Calculations on the (0001) facet of Nb2O3 (space group R-3) (9.6 Å film) with r2SCAN yield an EA of 4.44 eV.
With HSEsol, we obtain for a sheet of Sc2BiSbTe6 (space group Cm) (2 layers) (remark: doubtful) an EA of 4.39 eV.
With HISS, we obtain for the (11-20) facet of RbY2TlS4 (space group P-6m2) (4.0 Å film) an EA of 2.13 eV.
Calculations on the (11-20) surface of K2Hg2AsSb (space group P3m1) (4.7 Å film) with PBEsol yield an EA of 2.49 eV.
With optPBE-vdW, we obtain for the (010) facet of In3Ga2PAs4 (space group Cm) (8.3 Å film) an EA of 4.16 eV.
Calculations on the (010) facet of Cd2HgSeTe2 (space group Cm) (9.0 Å film) with HSE06 yield an EA of 3.94 eV.
With r2SCAN, we obtain for the (11-20) facet of SrRu2O6 (space group P-31m) (5.2 Å film) an EA of 4.86 eV.
With r2SCAN, we obtain for the (100) facet of Li2ZnSiS4 (space group I-4) (13.8 Å film) an EA of 3.19 eV.
Calculations on the (001) facet of MnSe2O5 (space group C2/c) (12.7 Å film) with PBEsol yield an EA of 3.38 eV.
Calculations on the (11-20) facet of Mg3N2 (space group R-3c) (10.8 Å film) with BEEF-vdW yield an EA of 2.71 eV.
Calculations on the (100) facet of TiVC (space group I-4m2) (4.1 Å film) with r2SCAN yield an EA of 3.61 eV.
Calculations on the (001) facet of Pb2O3 (space group P21/c) (10.8 Å film) with PBEsol yield an EA of 4.75 eV.